Simulation summary

| Compound | System | Theory | Remark | Sublimation enthalpy at 298 K [kJ/mol] |
|---|---|---|---|---|
| solid Ba(C11H21N2)2 (C11H21N2 has SMILES CC(=CC(C)=NC(C)C)[N-]C(C)C) | molecular crystal, space group C2/c, 2 formula units per primitive cell, hypothetical packing copied from the Sr analogue | rev-vdW-DF2 | this method missed its lab check on differences between like compounds; this functional's sublimation energies depend on the pseudopotentials | 148.4 |
| solid Mn(C14H23)2 (C14H23 has SMILES CC(C)c1cc(C(C)C)c(C(C)C)[cH-]1) | crystalline molecular solid, P-1 symmetry, primitive-cell Z = 1 | r2SCAN+rVV10//rev-vdW-DF2 | the same calculation in rev-vdW-DF2 missed its lab check on differences between like compounds | 151.2 |